{"compound": "InCrFBrCl", "space_group": "Pmmm", "system": "1/1 superlattice", "method": "GGA-PBEsol", "bulk modulus B_0 [GPa]": 50}